Within HSE06 ΔSCF on r2SCAN+rVV10 geometries, a surface Al atom (bonded to F and 3 N; 1.7 Å below the adsorbate-free surface's top heavy atom; one of 2 alike) beside reacted InMe3 (split into C2H6In (on Al and F) and CH3 (on Al)) on AlN(0001), with three F for every four top Al atoms (coverage 1.00 per nm²) (remark: its lab check passed, but had no case like this; the slab has an unscreened polarization field; the slab's own field lowers the top's lines by roughly 0.55 eV against the substrate's; its calibration, in a metal, may not carry over; other products may be lower) is found to have a core-level Al 2p3/2 binding energy (from the vacuum level of the adsorbate-free surface, calibrated to one measured line) of 79.55 eV.

A surface Al atom (bonded to 8 Al, and to F of the adsorbate; level with the adsorbate-free surface's top heavy atom) beside the adsorbed product of the step WF5* → WF4* + F* (earlier: WF6 dissociates at its bond to F) on clean Al(111) (adsorbate coverage of 0.91 per nm²) was studied in r2SCAN ΔSCF on r2SCAN+rVV10 geometries (remark: its lab check passed, but had no case like this; not fully relaxed in its magnetic state; may be in another magnetic state; the product may have lower forms), where its core-level Al 2p3/2 binding energy (from the Fermi level, calibrated to one measured line) equals 73.31 eV, its core-level Al 2p3/2 binding-energy shift (relative to the substrate's own line) equals 0.66 eV, its initial-state part of the Al 2p3/2 shift (relative to the substrate's own line) equals 0.70 eV and its final-state (screening) part of the Al 2p3/2 shift (relative to the substrate's own line) equals -0.04 eV.